Within PET-OMat-S (machine-learned potential), orthorhombic Ru3Co in Imm2, orthorhombic (uniaxially strained by +1.5% along [010]) is found to have a strain energy of 3.815 meV atom⁻¹ and a uniaxial tensile stress (negative in compression) of 6.324 GPa. Within PBEsol, diamond (C) (biaxial ε∥ = -1%, (111) plane) is found to have a strain energy of 4.739 meV atom⁻¹ and an average in-plane stress (σxx + σyy)/2 (tensile > 0) of -13.35 GPa. Within LDA, Pb5SeTe4 in R-3m (-3% uniaxial strain along [11-20]) is found to have a strain energy of 5.239 meV atom⁻¹ and a uniaxial tensile stress (negative in compression) of -1.800 GPa. Within GFN1-xTB (tight binding), orthorhombic SnPb3Se4 in Cmmm, orthorhombic (biaxial ε∥ = +1.5%, (001) plane) is found to have a strain energy of 5.862 meV atom⁻¹ and an average in-plane stress (σxx + σyy)/2 (tensile > 0) of 2.457 GPa.